Simulation summary

With r²SCAN, we obtain for Ru2IrGa3 [P4/mmm] a product of resistivity and electron mean free path along the least favourable axis of 11.3 ×10⁻¹⁶ Ω m².
With r²SCAN+rVV10, we obtain for CaLa3Y2Te6 [C2/m] a product of resistivity and electron mean free path along the least favourable axis of 23.7 ×10⁻¹⁶ Ω m².